HSE06 run on P vacancy near the interface of coherently strained In0.5Ga0.5As on InP(001), 8.2 Å inside the InP layer from interface no. 1, 4-fold In coordination (remark: one site in one model; a metastable level; this method missed its lab check) finished: thermodynamic charge-state transition energy (0/-1) from the valence band top of In0.5Ga0.5As = 0.49 eV, distance below the In0.5Ga0.5As CBM of the Fermi level at which charge states 0 and -1 have equal formation energy = 0.02 eV, thermodynamic charge-state transition energy (0/-1) from the valence band top of InP = 0.95 eV, distance below the InP CBM of the Fermi level at which charge states 0 and -1 have equal formation energy = 0.37 eV
HSE06 run on alpha-Al2O3 [R-3c], interstitial Fe, net spin 2 μB at charge +2 and 3 μB at charge +1, in a metastable form at charge +2 (remark: a lower electronic state was found; such energies were too low in their lab check) finished: vertical optical emission energy, conduction band to defect, charge +2 before capture = 2.51 eV, Franck-Condon photoionization energy for electron release from charge +1 = 5.53 eV, vertical emission energy for radiative hole capture at charge state +1 = 2.58 eV, vertical photoionisation energy for hole release from charge state +2 = 5.60 eV
rev-vdW-DF2 run on Fe_5 on 2D hexagonal BN (monolayer), lowest-lying isomer found, unreacted with the support (remark: the same calculation in r2SCAN+rVV10 missed its lab check) finished: energy gain per atom on clustering of isolated adatoms (positive if clustering is favorable) = 2.30 eV, detachment energy of one atom to an isolated adatom = 3.53 eV, formation energy per atom relative to the bulk metal = 2.44 eV, per-atom atomization energy of the supported cluster, to free atoms and the bare surface = 2.59 eV, ΔE of fission into supported clusters of size 3 and 2 = 3.85 eV
r²SCAN on r²SCAN+rVV10 geometries run on AlN(10-10), with one OH on each top Al and one H on each top N, Hf atom (in C8H25HfN4; bonded to 4 N, and to 2 O of the surface) of reacted Hf(NMe2)4 (split into C6H18HfN3 (on O) and C2H7N (with H from the slab, with no bond to the surface)), coverage 1.08 per nm² (remark: the surface is metastable, as it has a lower form; other products may be lower) finished: ground-state QTAIM charge of Hf = 2.48 e, final-state Bader charge of Hf, including the core-hole charge = 2.50 e, Bader electrons gained by the adsorbate upon core-hole creation (overestimates the charge transfer) = 0.23
PBEsol (partly with r²SCAN force constants) + T-matrix and Boltzmann transport run on diamond-cubic Ge [Fd-3m], nickel on a lattice site (Ni(Ge)), neutral defects at 1e20 cm⁻³ (remark: the same calculation in r2SCAN missed its lab check; rough, as its electronic state depends on the k-points; the host's gap nearly or wholly closes in this functional; rough, as an atom is too loosely held to be harmonic; the force constants are rough) finished: phonon thermal conductivity at room temperature with mean free paths limited to 20 nm by boundary scattering = 5.30 W/(m·K), phonon thermal conductivity at room temperature with mean free paths limited to 100 nm by boundary scattering = 9.28 W/(m·K), phonon thermal conductivity at room temperature with mean free paths limited to 1000 nm by boundary scattering = 12.8 W/(m·K)
r²SCAN+rVV10 run on pristine Mo(110), band of the antisymmetric N-C stretch of CH3 bonded to N (mixed with the rock of CH3 bonded to N; one mode per cell) at the reacting site before the step NMe2* → MeN=CH2* + H* (earlier: NMe2 is adsorbed alone), in-plane cell area of 1.1 nm² (remark: such values missed their lab check in r2SCAN+rVV10) finished: vibrational frequency in the harmonic approximation = 1104 cm^-1
LDA run on anatase TiO2 supercell of 12 formula units containing 4 Ta substituted for Ti and 1 Ti vacancy, most favorable arrangement found, P1 symmetry, no external stress, a ≤ b in the ideal anatase frame (remark: the same calculation in r2SCAN+rVV10 missed its lab check) finished: c-axis soft-mode contribution normalized to the c-axis ionic dielectric constant = 0.12
PBEsol ΔSCF on r²SCAN+rVV10 geometries run on amorphous HfO2 surface with F at an areal density of 6.7 atoms/nm², Cl atom (bonded to Si; one of 3 alike) of intact adsorbed SiCl4, surface coverage 0.84 nm⁻² (remark: not checked against measurements; one small patch, and a learned potential made the glass; the surface is metastable, as it has a lower form; at best metastable, as a reacted form is lower) finished: Cl 2p3/2 binding energy shift relative to Cl bonded to Si in gas-phase SiCl4 = -0.14 eV
r²SCAN ΔSCF on HSE06 geometries run on HfO2/SiO2 bilayer on (001)-oriented Si0.5Ge0.5 epitaxially strained to the Si lattice, added P atom (bonded to 1 O at 1.66 Å, 1 Si at 2.29 Å and 1 Ge at 2.34 Å; 0.5 Å into the Si0.5Ge0.5 from the Si0.5Ge0.5/SiO2 interface at the channel's upper face) at a Si dangling bond (backed by one Ge, one O and one Si) with P in place of the Si (charge 0; 0.5 Å into the Si0.5Ge0.5 from the Si0.5Ge0.5/SiO2 interface at the channel's upper face) in a stack (remark: atoms' shifts narrowly missed their lab check; one small model of the interface; the alloy is an ordered stand-in) finished: P 2p3/2 core-level energy below the Si0.5Ge0.5 valence band maximum, with one-point calibration to experiment = 130.16 eV
PBEsol (partly with r²SCAN force constants) + T-matrix and Boltzmann transport run on β-Si3N4 [P63/m], Hf on Si's site, charge -2, no free-carrier scattering, 1e20 defects/cm³, averaged over directions (remark: the same calculation in r2SCAN missed its lab check on dopants that give free carriers; the defect's scattering is probably a little low; this method makes the pure crystal's conductivity far too high) finished: lattice thermal conductivity κL at room temperature including only the force-constant perturbation of the defect = 62.0 W/(m·K)
r²SCAN on r²SCAN+rVV10 geometries run on WO3 in non-crystalline form, reaction W-O + H2S → W-SH + H-O of one molecule with one W-O bond, at one 1.7 Å bond picked for a low product, with the attacked W bonded to 4 O, and the leaving O to 1 W (remark: barely checked against measurements; a learned potential made the glass; other bonds change too; its cells are open ones, with large voids; probably about 0.2 eV too low, to judge by coupled cluster on molecules; the search is unsure in glasses with a metal; the attacked bond doesn't fully break) finished: Ea (from the molecule's lowest state next to the bond) = 0.74 eV
HISS run on O-vacancy defect near the SiO2/Si(001) interface, structure 3, d = 4.2 Å from interface 1 into a-SiO2, local coordination 2 × Si (remark: one site in one model; one charge is only metastable; the same calculation in HSE06 missed its lab check) finished: +2/+1 trap level above the silicon valence band edge = -0.46 eV, +2/0 trap level above the silicon valence band edge = -1.52 eV, +1/0 trap level above the silicon valence band edge = -2.59 eV
r²SCAN+rVV10//rev-vdW-DF2 run on HCOOH coadsorbed with EtCp on Rh(111) (EtCp preadsorbed at 1.9 nm⁻²), in-plane cell area 1.57 nm² (remark: the same calculation in rev-vdW-DF2 missed its lab check on clean surfaces; an adsorbed state may be short-lived; the slab's lower magnetic state isn't used; the clean surface's cell may differ in width) finished: coverage-induced change in adsorption energy from the clean surface (positive if weaker) = 0.10 eV
PBEsol on HSE06 geometries run on monoclinic Ga2O3, substitutional rhenium impurity at the gallium site (Re(Ga)), charge +3, spin 1/2, on the Ga site with 6 O at a mean 2.00 Å, about Cs symmetry, nucleus: Ga with 4 O at 1.81 to 1.92 Å, 3.42 Å from the atom with the most spin, mean of 2 alike (remark: the isotropic part lacks core polarization) finished: A_iso(⁶⁹Ga) = 75.5 MHz, dipolar hyperfine coupling T(⁶⁹Ga) (A∥ = A_iso + 2T) = 4.81 MHz
HSE06 ΔSCF on r²SCAN geometries run on non-crystalline Ga-Zn oxide of metal composition Ga:Zn = 5:1, Ga atom (with a share of the trapped electrons; neighbours O at 1.92, 1.94 and 1.97 Å; nearest metal Ga at 2.48 Å; 1.56 Å from the defect) at an O vacancy with one H 2.9 Å away (charge -1; as H on metal; the missing O was bonded to 3 Ga; the metals nearest to the vacant site are Ga at 1.6 Å, Ga at 1.6 Å, Ga at 2.1 Å, Ga at 3.4 Å and Ga at 3.4 Å) (remark: not checked against measurements; a learned potential made the glass; metals trap two of the electrons; without the cell's charged background, about 0.2 eV higher per unit of positive charge) finished: ΔEB(Ga 2p) with respect to the pristine-film Ga average = -0.62 eV
HSE06 ΔSCF on r²SCAN+rVV10 geometries run on TiO2(101) (anatase, clean surface), N atom (in C4H12HfN2; bonded to 2 C and Hf) of the adsorbed product of the step Hf(NMe2)3* → Hf(NMe2)2* + NMe2* (earlier: Hf(NMe2)4 dissociates at its bond to NMe2), surface coverage 0.86 nm⁻² (remark: its lab check passed, but had no case like this; the product may have lower forms) finished: N 1s core-level binding energy (CLBE, from the surface's pre-adsorption vacuum level, aligned to one measured peak) = 402.99 eV
HISS run on antimony replacing a dangling-bond germanium atom back-bonded to three germanium atoms close to the Ge(001)–GeO2 interface, in the germanium, 1.4 Å away from interface 2 (remark: one site in one model; not checked against measurements) finished: passivation reaction energy (negative if exothermic) exchanging atoms with rhombohedral Sb and Ge (Fermi level at mid-gap of Ge) = -0.81 eV
ωB97M-V/SMD//B3LYP-D4 with no outer waters and a literature proton hydration energy run on formation of the [Hf(C2H4NO2)2(OH)3]⁻ anion by H⁺ release from aqueous [Hf(C2H4NO2)2(OH)2(H2O)], ligand, in any protonation state: glycinate (remark: this method missed its lab check; the method's mean absolute error on like measurements is 4.1 log units) finished: −log Ka at 25 °C = 4.3, ΔrG° at 25 °C = 24.7 kJ mol⁻¹
r²SCAN+rVV10 run on substrate-free ZrO2 film with a thickness of 6 cation layers, cut parallel to the (111) plane of the polar Pca21 crystal, polar axis [001], 1×2 slab with 2 OH⁻ added to the positively poled face and 2 H⁺ to the negatively poled face, 2 Zr replaced by Y and 1 O removed per 92 Å² cell, Y in the outermost cation layer of the negatively poled face (remark: not checked against measurements; includes a lasting rearrangement of the host) finished: mean change on doping in the bond vectors of cation layer 1, counted from the polarization's positive face = 0.00 Å, mean change on doping in the bond vectors of cation layer 2, counted from the polarization's positive face = 0.00 Å, mean change on doping in the bond vectors of cation layer 3, counted from the polarization's positive face = 0.01 Å, mean change on doping in the bond vectors of cation layer 4, counted from the polarization's positive face = 0.02 Å, mean change on doping in the bond vectors of cation layer 5, counted from the polarization's positive face = 0.10 Å, mean change on doping in the bond vectors of cation layer 6, counted from the polarization's positive face = 0.41 Å
HSE06 on r²SCAN geometries run on amorphous In-Ga-Zn-O (In:Ga:Zn = 1:1:2), O atom (bonded to 2 In, 1 Ga and 1 Zn; 3.91 Å from the defect) at an O vacancy with one H 2.4 Å away (charge -1; as H on metal; the missing O was bonded to 1 In, 1 Ga and 2 Zn; the metals nearest to the vacant site are Zn at 1.5 Å, Zn at 1.6 Å, In at 2.0 Å, Ga at 3.0 Å and Ga at 3.6 Å) (remark: such values missed their lab check; a learned potential made the glass; it may ionize in a larger cell; metals trap two of the electrons, and in HSE06 such forms are almost never as stable as charge +1; includes a lasting rearrangement of the glass) finished: ¹⁷O quadrupole coupling C_Q (eQV_zz/h) = 2.41 MHz
HSE06 on r²SCAN geometries run on Si [Fd-3m], Ta substituting for Si at an undissociated 60° dislocation, Burgers vector 1/2⟨110⟩, line along ⟨110⟩, glide plane (111), core structure: glide set, with a 5/7 ring and its core atoms paired along the line, one defect per 15.4 Å of line (remark: the same calculation in r2SCAN missed its lab check) finished: dislocation binding energy with the Fermi level at the middle of the band gap, positive if attractive, defect charge 0 in the bulk and +1 at the dislocation core = 1.84 eV, dislocation binding energy of the defect with charge +1, positive if attractive = 2.05 eV, dislocation binding energy of the defect with charge 0, positive if attractive = 1.72 eV
HSE06 run on N dangling bond (backed by two Si) with S in place of the N near the interface of Si3N4 on the polar faces of GaN, 2.5 Å into amorphous Si3N4 from interface 2 (N face, (000-1), of GaN) (remark: one site in one model) finished: net magnetic moment (spin only) in charge state -1 = 1 Bohr magnetons, length of the shortest bond formed by the S atom, with Si, charge state -1 = 2.142 Å, IAO atomic charge of S for the defect in charge state -1 = -0.43 e, maximum Hirshfeld spin moment on a single atom (Si), charge state -1 = 0.43 Bohr magnetons
PBEsol on r²SCAN geometries run on TiSi2 [Cmcm], Li dissolved, chemical potentials bounded by the elemental phases or spontaneous vacancy formation, competing compounds not considered (remark: not checked against measurements) finished: activation energy for interstitial diffusion at equilibrium under Ti-rich conditions, referenced to the most stable site = 4.95 eV, activation energy for interstitial diffusion at equilibrium under Si-rich conditions, referenced to the most stable site = 4.05 eV
ωB97M-V/SMD//B3LYP-D4 run on the aqueous cleavage of the Si-N bond of Si(OSiH3)(NH2)2-NHSiH3 (a cluster model of silicon oxynitride) by H3PO4 with H3O⁺, 3 further explicit waters, etchant at 1 mol/L, its parts already together, associative path (remark: this method missed its lab check) finished: ΔGRC relative to isolated reactants (T = 25 °C) = -9.6 kJ mol⁻¹, Gibbs free energy change at 25 °C from the separated reactants to transition state 1 (Si-O bond-forming step) = -5.6 kJ mol⁻¹, ΔG for forming the first intermediate, an adduct, from the separate reactants at 25 °C = -71.5 kJ mol⁻¹, ΔG‡(TS2) with respect to the separated reactants for Si–O bond formation at 25 °C = -37.4 kJ mol⁻¹, Gibbs free energy of the second intermediate (adduct) relative to the separated reactants at 25 °C = -65.8 kJ mol⁻¹, G(TS3, H transfer) − G(isolated reactants) at 25 °C = -60.1 kJ mol⁻¹
r²SCAN with semicore states run on non-crystalline In-Zn oxide of metal composition In:Zn = 5:1, In atom (bonded to 5 O at 2.08 to 2.15 Å), pristine, quenched model 4 (remark: such values missed their lab check, which had only other elements; a learned potential made the glass) finished: ¹¹⁵In quadrupole coupling C_Q (eQV_zz/h) = 213 MHz
r2SCAN run on ZrB2 [P6/mmm], diffusion of interstitial rhenium finished: Re magnetic moment in the lowest-energy configuration = 0 Bohr magnetons, relaxation volume in the lowest-energy state = 31.1 Å³, minimum Re-B distance in the ground state = 2.03 Å
transition-state theory on HSE06-D3(BJ)//r²SCAN+rVV10 with a ωB97M-V cluster correction run on a-SiO2 with 2.1 OSiMe3/nm² and 2.1 OH/nm², etch step (*O)3Si(OH) + HF(g) + H2O(g) → (*O)2SiF(OH) + *OH + H2O(g) (HF breaking the Si-O back bond, with H2O as the proton's relay), Si site, reactant r(Si-O) = 1.60, 1.61, 1.62, 1.65 Å, rupture of the 1.61 Å bond, A_cell = 1.45 nm² (remark: r2SCAN+rVV10 missed its lab check on barriers; a higher saddle may lie on the way; a lower path may exist; one patch of a glass that a learned potential made; one site of one small amorphous model; the products lie above the transition state) finished: log10 of the rate constant in s⁻¹ for passage from the adsorbed state through the TS at 25 °C = -12.3, log10 of the rate constant in s⁻¹ for passage from the adsorbed state through the TS at 250 °C = -1.3, log10 of the rate constant in s⁻¹ for passage from the adsorbed state through the TS at 600 °C = 4.6
HSE06 run on V_O near the a-La2O3/a-HfO2 interface, d = 5.4 Å from interface 1 into a-HfO2, local coordination 3 × Hf (remark: one site in one model) finished: net magnetic moment (spin only) in charge state +1 = 1 Bohr magnetons, minimum Hf–Hf distance across the vacancy (q = +1) = 3.39 Å, maximum Hirshfeld spin moment on a single atom (Hf), charge state +1 = 0.33 Bohr magnetons
LC-ωPBE-D3(BJ)/SMD//B3LYP-D4 run on H3PO4-aided attack of water that breaks the Ge–Ge bond of the Ge cluster model GeH(GeH3)(OH)-GeH3 in the aqueous phase, 3 added explicit waters, c(etchant) = 1 mol/L, direct no-adduct path instead of the lowest path located (remark: this method missed its lab check; the vibrations don't confirm a saddle; ωB97M-V's barriers for Ge and SiGe are far above those from measured etch rates) finished: largest free energy barrier at 25 °C measured from the reactants or any preceding minimum = 164.6 kJ mol⁻¹
B3LYP-D4/C-PCM with no outer waters run on aqueous [Sr(C3H2O4)(H2O)7], square antiprismatic, singlet, ligand bound by 1 carboxyl O; ligand, in any protonation state: malonate finished: largest harmonic wavenumber = 3849 cm^-1
ωB97M-V//r²SCAN+rVV10 run on fluorinated ZnO(10-10) in the wurtzite structure, 11.9×10¹⁴ F/cm², ligand transfer F* + SiH4 → H* + SiH3F, which hands H to a top Zn atom (originally bonded to 4 F and 1 O), surface area of 1.34 nm² per cell (remark: not checked against measurements; the surface is metastable, as it has a lower form) finished: binding energy of the reactant on the surface before reaction (negative if bound) = -0.32 eV, reaction energy from the separated reactants to the separated products = 0.24 eV, reaction energy before product desorption, relative to the separated reactants = -0.48 eV, desorption energy of the volatile product = 0.71 eV, overall reaction energy for the lowest-energy surface structure found, separated reactants to separated products = -0.08 eV
ωB97M-V/SMD//B3LYP-D4 run on the aqueous cleavage of the Si-O bond of Si(C2H5)(CH3)2-OSiH3 (a cluster model of a silylated oxide or low-k film) by water, 3 further explicit waters, in pure water, direct path with no adduct (remark: this method missed its lab check; the change with temperature is unreliable) finished: largest free energy barrier at 80 °C measured from the reactants or any preceding minimum = 144.0 kJ mol⁻¹, common logarithm of the transition-state theory (TST) rate per bond per second in pure water at 80 °C = -8.4, largest free energy barrier at 160 °C measured from the reactants or any preceding minimum = 155.6 kJ mol⁻¹, common logarithm of the transition-state theory (TST) rate per bond per second in pure water at 160 °C = -5.8